Simulation summary

* SiN1.333 glass, silver-for-silicon substitution (Ag_Si), mean over sites, Fermi level at the valence band's top, against fcc Ag and Si: r2SCAN meta-GGA (remark: the same calculation in HSE06 failed its lab check in oxides; a learned potential made the glass) formation energy in charge state 0 7.94 eV, formation energy in charge state -1 8.35 eV, formation energy in charge state -2 9.42 eV, formation energy in charge state -3 11.38 eV
* La2Si2O7 glass, fluorine-for-oxygen substitution (F_O), mean over sites, Fermi level at the valence band's top, against F2 molecules and O2 molecules: HSE06 hybrid DFT (remark: this method failed its lab check; a learned potential made the glass) formation energy in charge state +1 -4.02 eV
* ZrO2 glass, yttrium-for-zirconium substitution (Y_Zr), mean over sites, Fermi level at the valence band's top, against hcp Y and ω-Zr: r2SCAN meta-GGA (remark: the same calculation in HSE06 failed its lab check; a learned potential made the glass) formation energy in charge state 0 2.17 eV, formation energy in charge state -1 2.48 eV
* InGaZnO4 glass, rhenium-for-gallium substitution (Re_Ga), mean over sites, Fermi level at the valence band's top, against hcp Re and α-Ga: r2SCAN meta-GGA (remark: the same calculation in HSE06 failed its lab check; a learned potential made the glass) formation energy in charge state +3 -1.33 eV, formation energy in charge state +2 -0.28 eV, formation energy in charge state +1 1.46 eV, formation energy in charge state 0 3.81 eV
* Zr2Al2O7 glass, interstitial cobalt atom (Co_i), mean over sites, Fermi level at the valence band's top, against fcc Co: r2SCAN meta-GGA (remark: the same calculation in HSE06 failed its lab check; a learned potential made the glass) formation energy in charge state +4 -3.17 eV, formation energy in charge state +3 -3.47 eV, formation energy in charge state +2 -2.69 eV, formation energy in charge state +1 -0.37 eV, formation energy in charge state 0 2.99 eV
* amorphous GeO2, Cl on O's site, mean over sites, Fermi level at the valence band's top, against Cl2 molecules and O2 molecules: HSE06 hybrid DFT (remark: this method failed its lab check; a learned potential made the glass) formation energy in charge state +1 -0.94 eV
* Al2HfO5 glass, interstitial cobalt atom (Co_i), mean over sites, Fermi level at the valence band's top, against fcc Co: r2SCAN meta-GGA (remark: the same calculation in HSE06 failed its lab check; a learned potential made the glass) formation energy in charge state +4 -2.81 eV, formation energy in charge state +3 -3.37 eV, formation energy in charge state +2 -2.75 eV, formation energy in charge state +1 -0.39 eV, formation energy in charge state 0 3.12 eV
* Si4N2O5 glass, chlorine-for-oxygen substitution (Cl_O), mean over sites, Fermi level at the valence band's top, against Cl2 molecules and O2 molecules: HSE06 hybrid DFT (remark: this method failed its lab check in oxides; a learned potential made the glass; HSE06 spreads holes too much in silica) formation energy in charge state +1 2.15 eV